First-principles data

compound, case, method, remark, O 1s XPS binding energy shift (initial-state approximation) referenced to the mean of all O sites in the defect-free film [eV], "ΔE_B(O 1s, initial state) with respect to the same site in the defect-free cell [eV]"
InGaZnO₄ in the amorphous phase, "O atom (bonded to 2 In and 2 Zn; to 2 In and 1 Zn without the defect; 2.67 Å from the defect) at an O vacancy holding one H (charge -1; as H on metal; the missing O was bonded to 1 Ga and 3 Zn; nearest metals Zn at 1.6 Å, Zn at 1.8 Å, Ga at 1.9 Å, Zn at 2.0 Å and In at 3.4 Å)", r²SCAN, "not checked against measurements; a learned potential made the glass; metals trap two of the electrons, and in HSE06 such forms are almost never as stable as charge +1; without the cell's charged background, about 0.2 eV higher per unit of positive charge; with the core hole its sign may differ", 0.41, 0.05
amorphous Ga-Zn oxide (Ga:Zn = 1:5), "O atom (of a hydroxyl; neighbours Zn at 2.01 Å (which has 4 O), Zn at 2.06 Å (4 O), Zn at 2.10 Å (4 O); H at 0.968 Å; 0.97 Å from the defect) at interstitial H (charge +1; as a hydroxyl; nearest metals Zn at 2.6 Å, Zn at 2.6 Å, Zn at 2.7 Å, Zn at 3.1 Å and Ga at 3.4 Å)", r²SCAN, "not checked against measurements; a learned potential made the glass; includes a lasting rearrangement of the glass; without the cell's charged background, about 0.2 eV higher per unit of positive charge; with the core hole its sign may differ", 0.82, 1.05
amorphous ternary oxide containing indium and gallium in a mole ratio of 2 to 1, "O atom (neighbours In at 2.12 Å (which has 6 O), In at 2.15 Å (3 O), In at 2.19 Å (6 O); 3.67 Å from the defect) at an O vacancy (charge 0; the missing O was bonded to 4 In; nearest metals In at 1.8 Å, In at 2.1 Å, In at 2.3 Å, In at 2.7 Å and Ga at 3.7 Å)", r²SCAN, not checked against measurements; a learned potential made the glass; with the core hole its sign may differ, -0.03, -0.37
In₂O₃ in the amorphous phase, "O atom (bonded to 4 In; 3.07 Å from the defect) at an O vacancy (charge 0; the missing O was bonded to 4 In; nearest metals In at 2.0 Å, In at 2.1 Å, In at 2.3 Å, In at 2.8 Å and In at 3.4 Å)", r²SCAN, not checked against measurements; a learned potential made the glass; the structure isn't a minimum in HSE06; it may ionize in a larger cell; with the core hole its sign may differ, 0.14, 0.23